Computed values

crystal & space group & system & theory & remark & result \\
\hline
the (101) surface of monoclinic (P21/c) ZrO2 & - & with water at a chemical potential of -1.5 eV from a free molecule's energy at 0 K, lowest termination found & r2SCAN+rVV10 & not checked against measurements & H2O coverage 4.8 H2O per nm² \\
gas-phase dissociative ionization e⁻ + Pt(OH)(dmap) → Pt(dmap)⁺ + OH + 2 e⁻ & - & dmap: 1-dimethylamino-2-propoxo & ωB97M-V//ωB97X-D3(BJ) & not checked against measurements & thermochemical threshold E$_{th}$(0 K) 10.29 eV \\
monoclinic HfO2 & P21/c & Si on Hf's site next to Ta on Hf's site, charge +1, atom: Si with 4 O at 1.64 to 1.72 Å, part of the defect & r2SCAN meta-GGA & - & ground-state Bader charge of Si 3.16 e \\
α-quartz SiO$_{2}$ & - & phosphorus–magnesium complex (PSi–MgSi), ground-state configuration in each charge state & HSEsol & not checked against measurements & lowest principal value of the defect elastic dipole, q = -1, Fermi energy at the valence-band maximum (expansion positive) -2.4 eV; intermediate principal component of the defect elastic dipole in charge state -1, Fermi energy at the valence-band maximum, positive for a defect that expands the host 0.0 eV; largest principal value of the elastic dipole tensor in charge state -1 with the Fermi level at the VBM (positive for lattice expansion) 7.6 eV \\
cubic Y$_{2}$O$_{3}$ & - & oxygen–hafnium complex (O$_\text{i}$–Hf$_\text{Y}$), q = -2, point group C1 & HSE06 at r2SCAN's lattice & - & bond length r(O–Hf) in the defect centre 2.055 Å \\
a-InGaZnO$_{4}$ at a low density of 5.24 g/cm³ & - & nearest metal to an H on metal at an O vacancy holding one H (charge -1; with two electrons trapped on metals) & HSE06 ΔSCF on r2SCAN geometries & not checked against measurements; a learned potential made the glass; without the cell's charged background, about 0.2 eV higher per unit of positive charge; some sites may ionize in a larger cell; most sites are probably less stable than at charge +1 & mean shift in Zn 2p core-electron binding energy (ΔCEBE) across 12 sites where the atom is zinc, measured from that element's average in the defect-free film -0.11 eV; Zn 2p BE shift vs. the defect-free film's Zn mean (lowest of 12 Zn sites) -0.63 eV; highest zinc 2p binding-energy shift among the 12 sites occupied by zinc, with that element's mean in the defect-free film taken as zero 0.55 eV; relative Zn 2p binding energy (Zn mean in the defect-free film set to zero), mean across the 3 sites with 2 O + 1 H coordination 0.08 eV; relative Zn 2p binding energy (Zn mean in the defect-free film set to zero), mean across the 9 sites with 3 O + 1 H coordination -0.17 eV \\
diamond cubic Si & Fd$\bar{3}$m & tellurium–gallium complex (TeSi–GaSi), charge 0, spin 1/2, about C3v symmetry, nucleus: Te with 3 Si at 2.61 to 2.62 Å and 1 Ga at 2.72 Å, part of the defect, 2.61 Å from the atom with the most spin & r2SCAN on HSE06 geometries & the cell is far too small for this state; sensitive to the k-mesh & integrated spin magnetization in the atom's Voronoi volume 0.020 electrons \\
non-crystalline In-Zn oxide of metal composition In:Zn = 1:3 & - & O atom (bonded to 1 In and 3 Zn; 3.38 Å from the defect) at an O vacancy holding one H (charge +1; as H on metal; the missing O was bonded to 1 In and 3 Zn; nearest metals Zn at 1.8 Å, Zn at 2.0 Å, In at 2.4 Å, Zn at 2.5 Å and Zn at 3.0 Å) & HSE06 on r2SCAN geometries & such values missed their lab check; a learned potential made the glass & ¹⁷O NMR quadrupolar coupling parameter C_Q -3.42 MHz \\
Br-substituted H/4H-SiC(000$\bar{1}$) (one H atop each outermost C, 6.1 H per nm² replaced) & - & reaction H(surface) + 1/2 Br2(g) → Br(surface) + 1/2 H2(g), 0.98 nm^2 surface supercell & rev-vdW-DF2//r2SCAN+rVV10 & r2SCAN+rVV10 missed its lab check on metals; on the hexagonally stacked one of this polytype's two terraces & mean differential reaction energy over the range from zero to this coverage 0.26 eV \\
Bi_2/WC(0001)-W (clean surface, W-terminated) & - & most stable configuration found, no reaction with the surface & DFT (PBEsol) & the same calculation in r2SCAN+rVV10 missed its lab check & binding energy per atom relative to isolated adatoms (positive = bound) 0.02 eV; E_(N−1) + E$_{1}$ − E$_{N}$ (adsorbed clusters and isolated adatom) 0.04 eV; binding energy per atom relative to free atoms (positive = bound) 4.45 eV \\
hexagonal ZrB$_{2}$ & P6/mmm & vacancy-mediated migration of niobium, Zr sublattice, paired with V_Zr, rich limits at the elemental references or the onset of spontaneous vacancy formation, other compounds not considered & r2SCAN meta-GGA & this method missed its lab check; may not be converged with the cell's size; diffusion in real samples may be far faster & activation energy of diffusion with equilibrium vacancies, Zr-rich 11.56 eV; activation energy of diffusion with equilibrium vacancies, B-rich 8.36 eV \\
hexagonal Ru & P6$_{3}$/mmc & Ti-H pair (Ti on Ru's site and interstitial H), supercell of 96 sites, pair distance 4.28 Å, 1 shared host neighbour, H with 6 neighbouring Ru & PBEsol on rescaled r2SCAN geometries & not checked against measurements & E$_{b}$ (positive if bound) -0.006 eV \\
clean Ta-terminated θ-TaN(0001) & - & ordered monolayer of the thiol C10H5F17S (R-SH → RS* + ½ H2, R = 1H,1H,2H,2H-perfluorodecyl), 3.36 × 10¹⁴ molecules/cm², 1 per cell & rev-vdW-DF2 & not checked against measurements; the uncoated surface has a lower, rebuilt form & SAM formation energy per molecule vs the unfunctionalized surface and gas-phase precursor (negative if exothermic) -3.58 eV; energy change per unit area on reaction of the gas with the uncoated surface (negative if energy is released) -12.0 eV/nm² \\
wurtzite ZnO & P6$_{3}$mc & nickel substitutional on zinc (NiZn), net charge 0, S = 1 spin state, roughly Cs-symmetric & PBEsol on HSE06 geometries & - & combined contribution of all nickel atoms to the net spin magnetisation 1.67 electrons; combined contribution of all oxygen atoms to the net spin magnetisation 0.46 electrons; combined contribution of all zinc atoms to the net spin magnetisation -0.13 electrons \\
δ-ZnCl2(100) & - & ligand transfer Cl* + Hacac → acac* + HCl, which hands acac to a top Zn atom (originally bonded to 4 Cl), 1.82 nm² cell & ωB97M-V//r2SCAN+rVV10 & not checked against measurements; the product has a lower form & reaction energy at infinite separation of both reactants and products 0.74 eV; desorption energy of the volatile product 0.35 eV \\
AlSb (F-43m) at 6.25% Si occupancy of the Sb site (1.1×10²¹ Si atoms per cm³) & - & periodic impurity array (q = 0), undoped r2SCAN+rVV10 latt. params., w/o SOC & r2SCAN meta-GGA & the same calculation in HSE06 missed its lab check & optical effective mass of the undoped host at the same hole concentration in the rigid-band approximation 0.443 m_e; unscreened plasma energy of the undoped host in the rigid-band approximation at the same hole concentration 1.83 eV \\
CoH(PF$_{3}$)$_{4}$ on the Si-terminated (111) surface of CoSi$_{2}$ precovered with 6.1 Co/nm² & - & cell cross-section 1.49 nm^2 & RPBE//rev-vdW-DF2 & the same calculation in rev-vdW-DF2 missed its lab check on clean surfaces; an adsorbed state may be short-lived; it binds differently on the clean surface & shift in adsorption energy vs. the clean surface (positive if weaker) 0.08 eV \\
the reaction SiBr2I* → SiBr2* + I* on Si-terminated Mo5Si3(110) & - & - & harmonic transition-state theory on rev-vdW-DF2 & this method missed its lab check on barriers; further bonds break past the saddle & log10 of the rate constant of the forward reaction in s⁻¹ at 200 °C 11.2; log10 of the rate constant of the forward reaction in s⁻¹ at 300 °C 11.5; log10 of the rate constant of the forward reaction in s⁻¹ at 400 °C 11.7; base-10 logarithm of the per-site reverse rate constant in s⁻¹ at 300 °C and unit coverages 2.4 \\
[Zr(C$_{2}$H$_{3}$O$_{2}$)(OH)(H$_{2}$O)$_{5}$]²⁺(aq) + H$_{2}$O(aq) ⇌ [Zr(C$_{2}$H$_{3}$O$_{2}$)(OH)$_{2}$(H$_{2}$O)$_{5}$]⁺(aq) + H⁺(aq) & - & ligand, in any protonation state: acetate & ωB97M-V/SMD//B3LYP-D4 with 12 explicit outer waters & this method missed its lab check; the method's mean absolute error on like measurements is 1.6 log units & acid dissociation constant (pKa) at 25 °C 3.8; ΔG° of reaction at 25 °C 21.5 kJ/mol \\
adsorbate-free InP(110) & - & neutral Te atom on P's site, periodic surface cell, 1.47 nm² & r2SCAN+rVV10 & - & Bader charge of Te in the top atomic layer -0.61 e; Te Bader charge, second atomic layer -0.66 e; Bader charge of the Te atom in the third atomic layer -0.69 e; QTAIM charge of the Te atom in the fourth atomic layer -0.67 e; sixth-layer Te Bader charge -0.68 e \\
H$_{3}$O⁺-driven hydrolytic Si–C bond breaking in aqueous solution for Si(OH)$_{3}$–C$_{2}$H$_{5}$, a cluster model of an unexposed or plasma-treated low-k film & - & 3 additional explicit water molecules, 1 M etchant, dissociative pathway & ωB97M-V/SMD//B3LYP-D4 & this method missed its lab check; probably too high, as the hydronium must stay beside the bond & electronic energy change on forming the reactant complex from the isolated reactants -41.0 kJ/mol; electronic energy of the first transition state relative to the separated reactants (Si-C breaks and H transfer) 111.8 kJ/mol; electronic energy of the intermediate relative to the separated reactants (with the bond broken and nothing in its place) 76.9 kJ/mol; electronic energy of the post-reaction complex with respect to the separated reactants -120.2 kJ/mol \\
β-Si$_{3}$N$_{4}$ & - & titanium–boron complex (TiSi–BSi), charge -1, atom: N with 1 B at 1.56 Å, 1 Si at 1.70 Å and 1 Ti at 1.85 Å, 1.6 Å from the defect & HSE06 ΔSCF on r2SCAN geometries & such values missed their lab check & N 1s binding energy shift with respect to the corresponding site in the pristine bulk -1.47 eV; N 1s core-level binding energy shift relative to the average over N sites in the perfect crystal -1.78 eV \\
a-InGaZnO (In:Ga:Zn = 2:1:1) & - & Ga atom (bonded to 4 O; to 5 O without the defect; 2.50 Å from the defect) at an O vacancy (charge +2; the missing O was bonded to 2 In and 1 Ga; nearest metals In at 2.0 Å, In at 2.3 Å, Ga at 2.5 Å, In at 3.1 Å and In at 3.4 Å) & r2SCAN meta-GGA & not checked against measurements; a learned potential made the glass; includes a lasting rearrangement of the glass; without the cell's charged background, about 0.2 eV higher per unit of positive charge; with the core hole its sign may differ & initial-state Ga 1s core-level binding energy shift relative to the Ga average in the defect-free film 0.79 eV; initial-state chemical shift of the Ga 1s XPS binding energy from the same atom's defect-free value 0.36 eV \\
reaction NiCp(NO)* → Ni(NO)* + (Cp)* on Al-terminated NiAl(100) & - & - & r2SCAN+rVV10//rev-vdW-DF2 & the same calculation in rev-vdW-DF2 missed its lab check; it probably has a faster way to split; no saddle, and the path may rise further & highest energy on the proposed pathway, relative to the vapour-phase reactant -3.77 eV \\
cubic InP & F$\bar{4}$3m & vacancy–carbon complex (VP–CP), charge 0, C1 symmetry, local vibrational mode: the 3rd highest of 3, mainly a stretch of In-C & r2SCAN meta-GGA & - & harmonic wavenumber 479 cm^-1; harmonic frequency calculated in the 64-atom host supercell with one k-point 480 cm^-1; harmonic frequency with ¹³C substituted for ¹²C at the defect C atom 461 cm^-1 \\
(2×1)-reconstructed Si$_{0.5}$Ge$_{0.5}$(100) surface with each dimer atom terminated by one hydrogen atom & - & etch step (*Ge)(*Si)(*SiH)GeF + HF(g) → (*Si)(*SiH)GeF2 + *GeH (HF breaking the Ge-Ge back bond), Ge with F at 1.77 Å, Si at 2.40 and 2.47 Å and Ge at 2.44 Å in the initial state, 2.44 Å bond ruptured, 1.22 nm² per cell & r2SCAN+rVV10 & one random arrangement of the alloy & change in surface-normal dipole per cell at the TS vs. the pre-reaction surface (outward positive) -0.05 e Å; Hirshfeld charge of the reacting F in the TS -0.14 e; Hirshfeld charge of the reacting H in the TS 0.05 e; change in outward dipole moment per cell from the initial surface to the adsorbed products -0.16 e Å \\
non-crystalline In-Ga oxide of metal composition In:Ga = 2:1 & - & H atom (neighbours Ga at 1.65 Å (which has 3 O), In at 2.03 Å (4 O); nearest O at 2.67 and 2.71 Å) at an O vacancy holding two H (charge 0; as two H on metals; the missing O was bonded to 2 In and 1 Ga; nearest metals Ga at 1.9 Å, In at 2.0 Å, In at 2.1 Å, In at 3.4 Å and In at 3.8 Å) & LAK on r2SCAN geometries & such values missed their lab check, which had only other elements; a learned potential made the glass; the structure isn't a minimum in HSE06; includes a lasting rearrangement of the glass & ²H NMR quadrupolar coupling parameter C_Q 0.068 MHz; asymmetry parameter η of the electric field gradient tensor 0.21 \\
NbCl$_{5}$ + CH$_{3}$CH$_{2}$OH → Nb(CH$_{3}$CH$_{2}$O)Cl$_{4}$ + HCl (gas-phase protonolysis) & - & - & PW6B95-D3(BJ)//ωB97X-D3(BJ) & the same calculation in ωB97M-V missed its lab check on transition metals' reaction enthalpies & enthalpy change of the reaction at 298 K -38.4 kJ/mol \\
silicon nitride wet-etch step in which H2O cleaves the Si-N bond of the model cluster SiF$_{3}$-NHSiF$_{3}$ in aqueous solution & - & in neat water with 3 additional explicit waters, associative route & PBE0-D3(BJ)/SMD//B3LYP-D4 & this method missed its lab check & fourth transition-state free energy with respect to infinitely separated reactants (silicon–nitrogen bond cleavage, 25 °C) -0.7 kJ/mol; G$_{rel}$ of the product complex (25 °C, reference: infinitely separated reactants) -23.8 kJ/mol \\
wurtzite GaN & P63mc & Pb on Ga's site, charge -1, no free-carrier scattering, 1e20 defects/cm³ & PBEsol (partly with r2SCAN force constants) + T-matrix and Boltzmann transport & the same calculation in r2SCAN missed its lab check on dopants that give free carriers; the defect's scattering is probably a little low & mean phonon-defect scattering rate τ⁻¹ at 1 THz from the force-constant perturbation V$_{K}$ alone 0.23 ns⁻¹; mean phonon-defect scattering rate τ⁻¹ at 1.5 THz from the force-constant perturbation V$_{K}$ alone 1.5 ns⁻¹; mean phonon-defect scattering rate τ⁻¹ at 2 THz from the force-constant perturbation V$_{K}$ alone 9.0 ns⁻¹; mean phonon-defect scattering rate τ⁻¹ at 3 THz from the force-constant perturbation V$_{K}$ alone 150 ns⁻¹; mean phonon-defect scattering rate τ⁻¹ at 4 THz from the force-constant perturbation V$_{K}$ alone 65 ns⁻¹; mean phonon-defect scattering rate τ⁻¹ at 6 THz from the force-constant perturbation V$_{K}$ alone 52 ns⁻¹ \\
GaMe3 adsorbed on GaAs(110), with one OH on each top Ga and one H on each top As & - & adsorbed without dissociation, 0.74/nm² & RPBE-D3//r2SCAN+rVV10 & not checked against measurements; the surface is metastable, as it has a lower form; at best metastable, as a reacted form is lower in r2SCAN+rVV10 & adsorption energy E$_{ads}$ (negative = exothermic) -0.85 eV \\
diamond-cubic Ge & Fd$\bar{3}$m & substitutional palladium (PdGe), M$_{tot}$ = 0 μ_B at q = 0, M$_{tot}$ = 1 μ_B at q = -1 & HSE06 hybrid DFT & the spin is unsure; such energies were too low in their lab check & vertical emission energy for recombination of a conduction band electron with the defect in charge state 0 0.23 eV; E$_{opt}$ (vertical), electron photoionization to the conduction band from charge -1 0.49 eV; vertical transition energy for radiative hole capture, initial charge state -1 0.30 eV; vertical photoionization energy for hole emission from charge state 0 0.56 eV \\